Computed values

AlN in the P63mc structure containing 6.7×10²⁰ carbon impurities per cubic centimeter on 1.39% of the aluminum lattice positions, periodic array of neutral dopants, at the undoped r2SCAN lattice, site symmetry m, no spin-orbit coupling by TASK on r2SCAN geometries (remark: not checked against measurements; another form is close in energy, and other methods may prefer it) → calculated mean energy of the minority-spin C p level in the gap (above the valence band edge) 5.47 eV, calculated bottom of the minority-spin C p level in the gap (above the valence band edge) 5.38 eV, calculated top of the minority-spin C p level in the gap (above the valence band edge) 5.50 eV, filling of the minority-spin C p level in the gap 0.0 %, share on C of the minority-spin C p level in the gap 50 %